Computed values

With r2SCAN, we obtain for the (0001) surface of Sc4AlN3 [P63/mmc] a surface energy of 1.89 J/m².
Calculations on a (10-2)-oriented surface of C1 Nb1 Ti3 [C2/m] with r2SCAN yield a surface energy of 2.05 J/m².
With r2SCAN, we obtain for a (11-20)-oriented surface of WC-type vanadium nitride a surface energy of 3.60 J/m².
Calculations on a (01-13)-oriented surface of In2 Se5 Y2 [P3m1] with r2SCAN+rVV10 (remark: may be polar) yield a surface energy of 0.57 J/m².
With r2SCAN, we obtain for a (11-20)-oriented surface of Al2 Te6 Zn3 [R3] a surface energy of 0.37 J/m².
With r2SCAN, we obtain for a (101)-oriented surface of O6 Pb2 Pt1 [P4_2/mnm] a surface energy of 1.15 J/m².
Calculations on a (210)-oriented surface of B1 Cu1 Ir1 [Fdd2] with r2SCAN yield a surface energy of 2.02 J/m².
With r2SCAN, we obtain for the (0001) surface of KLuO2 [R-3m] a surface energy of 0.82 J/m².
With r2SCAN, we obtain for a (111)-oriented surface of Co1 V1 [Pm-3m] a surface energy of 3.11 J/m².
With r2SCAN, we obtain for a (10-12)-oriented surface of Hf1 Te2 Tl1 [P-3m1] a surface energy of 0.31 J/m².
With r2SCAN+rVV10, we obtain for a (221)-oriented surface of Ca4 N4 Ti1 [P-1] a surface energy of 1.33 J/m².
Calculations on the (021) surface of Dy3GaS6 [Cmc21] with r2SCAN yield a surface energy of 0.63 J/m².
With r2SCAN, we obtain for a (201)-oriented surface of Au4 O4 S1 Te1 [P2_13] (remark: perhaps lowered by a distortion) a surface energy of 0.21 J/m².
With r2SCAN+rVV10, we obtain for a (001)-oriented surface of In4 Sb1 Te3 [I4/mmm] a surface energy of 0.41 J/m².
With PBEsol, we obtain for a (104)-oriented surface of Nb3 Ti5 [P4/mmm] a surface energy of 1.92 J/m².
With r2SCAN, we obtain for a (110)-oriented surface of Cl1 S4 Sb3 [Cc] a surface energy of 0.10 J/m².
With r2SCAN, we obtain for the (100) surface of Sc4Pt2In5 [Pbam] a surface energy of 0.83 J/m².
Calculations on a (201)-oriented surface of Ag1 Sb1 Te1 [Pnma] with r2SCAN yield a surface energy of 0.27 J/m².
With r2SCAN, we obtain for a (01-15)-oriented surface of Ga1 Hg1 Sb1 Te1 [R3m] a surface energy of 0.37 J/m².
With r2SCAN+rVV10, we obtain for a (001)-oriented surface of S1 Te1 Zn2 [I-42d] a surface energy of 0.67 J/m².
Calculations on a (110)-oriented surface of Ag2 Ge1 Hg1 S3 Te1 [Cm] with r2SCAN yield a surface energy of 0.27 J/m².
With r2SCAN+rVV10, we obtain for a (011)-oriented surface of C1 Hf4 O1 [P2_1/c] a surface energy of 2.52 J/m².
Calculations on the (100) surface of Sc6Fe2Hg [Immm] with r2SCAN yield a surface energy of 1.23 J/m².
With r2SCAN+rVV10, we obtain for a (13-3)-oriented surface of Cd1 Mg2 Te3 [Cc] a surface energy of 0.44 J/m².